WSe2 (P63mc), at 300 K | r²SCAN+rVV10 | κL ∥ a (within one 100 nm grain): 23 W/mK | intragranular κ_lat along the b axis (grain size 100 nm): 23 W/mK | c-axis lattice thermal conductivity of a single 100 nm grain: 0.52 W/mK
Zn3Se2S (Cc), at 600 K | DFT-r2SCAN | κL ∥ a (within one 100 nm grain): 3.6 W/mK | intragranular κ_lat along the b axis (grain size 100 nm): 3.3 W/mK | c-axis lattice thermal conductivity of a single 100 nm grain: 3.5 W/mK
IO2F (P2_12_12_1), at 300 K | r²SCAN+rVV10 | κL ∥ a (within one 100 nm grain): 1.3 W/mK | intragranular κ_lat along the b axis (grain size 100 nm): 1.9 W/mK | c-axis lattice thermal conductivity of a single 100 nm grain: 1.8 W/mK
Pt3Si (C2/m), at 600 K | DFT-r2SCAN (remark: metallic, and in good metals electrons carry most of the heat; by r2SCAN, their part is 26 W/(m K) at 300 K; the lattice part leaves out scattering by electrons, so may be too high) | κL ∥ a (within one 100 nm grain): 1.6 W/mK | intragranular κ_lat along the b axis (grain size 100 nm): 0.97 W/mK | c-axis lattice thermal conductivity of a single 100 nm grain: 1.4 W/mK
GdMnO3 (Pnma), at 600 K | r²SCAN+U | κL ∥ a (within one 100 nm grain): 2.2 W/mK | intragranular κ_lat along the b axis (grain size 100 nm): 3.1 W/mK | c-axis lattice thermal conductivity of a single 100 nm grain: 2.4 W/mK
CaAlH5 (P2_1/c), at 300 K | DFT-r2SCAN | κL ∥ a (within one 100 nm grain): 3.8 W/mK | intragranular κ_lat along the b axis (grain size 100 nm): 3.7 W/mK | c-axis lattice thermal conductivity of a single 100 nm grain: 4.5 W/mK
Mg2ZnO3 (Cc), at 600 K | DFT-r2SCAN | κL ∥ a (within one 100 nm grain): 8.6 W/mK | intragranular κ_lat along the b axis (grain size 100 nm): 7.3 W/mK | c-axis lattice thermal conductivity of a single 100 nm grain: 9.3 W/mK
TlAcI (R-3m), at 600 K | r²SCAN+rVV10 | κL ∥ a (within one 100 nm grain): 1.0 W/mK | intragranular κ_lat along the b axis (grain size 100 nm): 1.0 W/mK | c-axis lattice thermal conductivity of a single 100 nm grain: 0.23 W/mK
CuPtF6 (P-1), at 600 K | DFT-r2SCAN | κL ∥ a (within one 100 nm grain): 1.6 W/mK | intragranular κ_lat along the b axis (grain size 100 nm): 1.6 W/mK | c-axis lattice thermal conductivity of a single 100 nm grain: 1.7 W/mK
AgF2 (Pbcn), at 300 K | r²SCAN+rVV10 | κL ∥ a (within one 100 nm grain): 1.2 W/mK | intragranular κ_lat along the b axis (grain size 100 nm): 1.0 W/mK | c-axis lattice thermal conductivity of a single 100 nm grain: 2.0 W/mK
CdSiAsP (I2_12_12_1), at 300 K | DFT-r2SCAN | κL ∥ a (within one 100 nm grain): 3.3 W/mK | intragranular κ_lat along the b axis (grain size 100 nm): 3.1 W/mK | c-axis lattice thermal conductivity of a single 100 nm grain: 2.5 W/mK
Cd5TeSe4 (P3m1), at 300 K | r²SCAN+rVV10 | κL ∥ a (within one 100 nm grain): 2.2 W/mK | intragranular κ_lat along the b axis (grain size 100 nm): 2.2 W/mK | c-axis lattice thermal conductivity of a single 100 nm grain: 1.3 W/mK
NaInGe2O6 (C2/c), at 600 K | DFT-r2SCAN | κL ∥ a (within one 100 nm grain): 1.4 W/mK | intragranular κ_lat along the b axis (grain size 100 nm): 1.5 W/mK | c-axis lattice thermal conductivity of a single 100 nm grain: 2.3 W/mK
PbAl2S4 (Cccm), at 300 K | DFT-r2SCAN | κL ∥ a (within one 100 nm grain): 2.6 W/mK | intragranular κ_lat along the b axis (grain size 100 nm): 0.49 W/mK | c-axis lattice thermal conductivity of a single 100 nm grain: 0.47 W/mK
Na2SnO3 (C2/c), at 300 K | DFT-r2SCAN | κL ∥ a (within one 100 nm grain): 4.8 W/mK | intragranular κ_lat along the b axis (grain size 100 nm): 4.9 W/mK | c-axis lattice thermal conductivity of a single 100 nm grain: 2.9 W/mK
BaCa4Te5 (C2/m), at 600 K | r²SCAN+rVV10 | κL ∥ a (within one 100 nm grain): 1.4 W/mK | intragranular κ_lat along the b axis (grain size 100 nm): 1.6 W/mK | c-axis lattice thermal conductivity of a single 100 nm grain: 1.4 W/mK